In experiments on BaTiO3 (P4mm), the electron mass is 6.5 m_e (n-type). When cubic barium metatitanate (Pm-3m) (pressure: 12 GPa) is calculated with optB88-vdW, the conduction-band effective mass is 0.55 m0.
When SrMoS4 (I41/amd) (+1.5% biaxial strain in the (001) plane) is calculated with DFT-PBEsol, the conduction-band effective mass is 0.54 m0.